DFT results

RbKNb2O6 [Amm2], 2 + 2 superlattice by HSE06 hybrid DFT -> mean separation ⟨d⟩ between rubidium and its 12 closest neighbors 2.884 Å